Computed values

| Crystal | System | Theory | Remark | Result |
|---|---|---|---|---|
| SiH3CH3 adsorbed on Si-terminated NiSi2(111) precovered with 15.6 Ni per nm² | 1.15 nm² cell | rev-vdW-DF2 | - | net Bader charge of the adsorbate -0.01 e; adsorption-induced work function change -0.32 eV; highest harmonic vibrational frequency of the adsorbate 3029 cm⁻¹ |
| BCl3 adsorbed on bare Ru(10-10) | coverage 1.09 per nm², intact | r2SCAN+rVV10 | at best metastable, as a reacted form is lower in r2SCAN+rVV10 | net Bader charge of the adsorbate -0.62 e; work function change upon adsorption -0.15 eV |
| Al(CH3CH(CH2)CH3)(acac) adsorbed on Al/Cu-terminated θ-CuAl2(101) | acac: acetylacetonate | rev-vdW-DF2 | - | net Bader charge of the adsorbate -1.01 e; adsorbate-induced work function change, one adsorbate per 1.88 nm² -0.41 eV; highest harmonic vibrational frequency of the adsorbate 3061 cm⁻¹ |
| HCHO adsorbed on Ir(111) precovered with 2.5 Me-amd per nm² | 1.61 nm² cell, Me-amd: N,N'-dimethylacetamidinate | rev-vdW-DF2 | - | net Bader charge of the adsorbate -0.56 e; adsorption-induced work function change 0.02 eV; highest harmonic vibrational frequency of the adsorbate 2917 cm⁻¹ |